DFT results

At the HSE06-D3(BJ)//r2SCAN+rVV10 level, the reaction [C3H7O]* + MoCl5 → Cl* + [C3H7O]MoCl4 at a full inhibitor layer of isopropanol (bound by iPrOH + OH* → C3H7O* + H2O; 3.6 per nm²), less one molecule per cell, on amorphous Al2O3 surface with an OH density of 7.2 nm⁻² (1.11 nm² of surface per supercell) (remark: not checked against measurements; an unconfirmed saddle; one patch of a glass that a learned potential made; the slab has a lower form) shows a saddle-point energy relative to the isolated reactants of -0.97 eV and an activation barrier relative to the adsorbed state of 0.04 eV.

At the ωB97M-V/SMD//B3LYP-D4 level, the aqueous-phase scission of the Si-C linkage by HF2⁻ in the SiF3-CH3 cluster representing an organosilicate low-κ dielectric (2 extra explicit H2O, [etchant] = 1 M, associative pathway) (remark: this method missed its lab check; in ωB97M-V/SMD it lies below a neighboring minimum, so is no barrier from that side) shows a Gibbs free energy ΔG at 25 °C of the second transition state, in which the Si–F bond forms and hydrogen is transferred, referenced to infinitely separated reactants of 37.4 kJ/mol.

According to HSE06, a silicon vacancy (V_Si) in the vicinity of the Si(001)-Si4O5N2 interface (5.0 Å into the Si from interface 2, at a site bonded to 4 Si) (remark: one site in one model; shallow levels aren't counted; the defect moves or rebonds away from this site; a nearby site is lower; a lower state of another sort isn't counted) has a stable charge state at the Si VBM of 0.00 e and a stable charge state at the Si CBM of -1 e.

At the ωB97X-D3(BJ) level, gaseous RuH(PF3)2⁻ (singlet, anion of: hydridobis(trifluorophosphine)ruthenium) shows an energy of zero-point vibrations of 0.749 eV.

At the optB88-vdW//rev-vdW-DF2 level, MeCpH adsorbed on Sc/Si-terminated ScSi(010) (axes c < a < b) (MeCpH: 1-methylcyclopentadiene) (remark: the same calculation in rev-vdW-DF2 missed its lab check on binding energies) shows a harmonic Gibbs free energy of adsorption at 10 Pa and 200 °C of -0.23 eV, a harmonic Gibbs free energy of adsorption at 10 Pa and 300 °C of 0.05 eV and a harmonic Gibbs free energy of adsorption at 10 Pa and 400 °C of 0.33 eV.

According to GGA-PBEsol, W migration by the vacancy mechanism in alpha-Ti (P63/mmc) (path: the lowest for long-range travel within one plane, on Ti's site, paired with a vacancy of Ti) (remark: a rival form or path lies close; this method missed its lab check) has a volume of migration, defined as +∂Em/∂p of -1.9 Å3, a strain derivative of the migration barrier for biaxial strain in the (001) plane (tensile positive) of -15 meV/%, a minimum strain derivative of the migration barrier over orientations, uniaxial stress along [100] (tensile strain positive) of -64 meV/% and a largest (most positive) strain coefficient of the migration energy among orientations, under uniaxial tension along [100] of 67 meV/%.

According to GGA-PBEsol, Pd_4 on clean Ti-terminated TiN(111) (lowest total energy among the structures sampled, no cluster-surface reaction) (remark: the same calculation in r2SCAN+rVV10 missed its lab check; includes a change of the slab's own moment; a larger cell may hold a lower, longer shape; the slab's magnetism may be an artefact) has a ΔE per atom relative to bulk metal of -0.77 eV, a binding energy per atom relative to free atoms (positive = bound) of 5.21 eV and a fragmentation energy into adsorbed clusters of 2 and 2 atoms of 0.37 eV.

At the r2SCAN-D4/SMD//B3LYP-D4 level, aqueous-phase water attack on the phosphosilicate glass (PSG) model cluster PO(OH)2-OPO(OH)2 with rupture of the P–O bond (+3 explicit H2O, pure H2O, direct, no adduct) (remark: this method missed its lab check) shows a Gibbs free energy of activation ΔG‡ at 25 °C for the greatest climb from the reactants or any previously reached minimum of 102.8 kJ/mol and a log₁₀(k_TST/s⁻¹) per bond (pure H₂O, 25 °C) of -5.2.

At the PW6B95-D3(BJ)//ωB97X-D3(BJ) level, the gas-phase reaction HfCp2Cl2 + SiF(OH)(OSiH3)2 → Hf(OSiF(OSiH3)2)CpCl2 + CpH (second reactant: a molecular model of a silanol beside a fluoride; surface modeled: silica) (remark: not checked against measurements) shows an activation enthalpy at 298 K relative to the separated reactants on the singlet surface of 40.5 kJ/mol.

According to r²SCAN, an O atom (neighbours Ga at 1.83 Å (which has 4 O), Zn at 1.91 Å (3 O), In at 2.14 Å (6 O)) in amorphous InGaZnO4 of low density (5.24 g/cm³) (defect-free, quenched sample 3) (remark: not checked against measurements; a learned potential made the glass) has an O 1s BE shift (initial state only) vs. mean O BE of the defect-free film of 0.03 eV.

According to HSE06 ΔSCF, a Si atom (bonded to 3 O at 1.60 to 1.66 Å and 1 N at 1.69 Å; 1.1 Å into the amorphous Si3N4 from the interface) in a stack of SiO2 on Si3N4 (remark: atoms' shifts narrowly missed their lab check; one small model of the interface; the frozen core made Si's shifts 12% too large in test molecules) has an EB − ⟨EB⟩ for Si 2p (average taken inside the amorphous Si3N4) of 0.80 eV.

At the B2GP-PLYP-D3(BJ)//ωB97X-D3(BJ) level, the P + O dissociation channel of the isolated PO molecule (remark: not checked against measurements) shows a D_0 of 6.04 eV.

According to PBEsol on rescaled r2SCAN geometries, the substitutional Cl-P pair (both on Cu sites) in copper (Cu) (#225) (supercell, N_sites = 108) (remark: the same calculation in r2SCAN missed its lab check on indium's pairs in Cu and Ag; the two sharing one site, which wasn't tried, may be lower) has an E_bind for the most energetically favourable geometry found (positive if bound) of 0.162 eV.

According to ωB97M-V//ωB97X-D3(BJ), gaseous FeCl2(CO)3⁺ (cation of: tricarbonyldichloroiron) (remark: a ground state's spin is unsure) has a ground state multiplicity M of 6.

At the rev-vdW-DF2 level, the band of the Ge-Si stretch of SiH bonded to two Cl and Ge (mixed with the motion of the slab's own bonds; one mode per cell) at the reacting site after the step SiH2Cl2(g) → SiHCl2* + H* (at the two atoms of one dimer (bare Si and bare Ge)) on adsorbate-free Si(001)-(2x1) (computational cell 2.4 nm² in area) (remark: the product may have lower forms) shows an avg. bond length (stretching bonds) of 2.372 Å.

At the r²SCAN level, V_O defect in amorphous In2O3 (S4 (180-atom structural model)) (remark: a learned potential made the glass; not checked against measurements) shows a mean energy over all O sites relative to the most stable form found, charge +2, each only locally relaxed of 1.28 eV and a site-to-site standard deviation of the energy across all O sites, charge state +2, local relaxation only of 0.59 eV.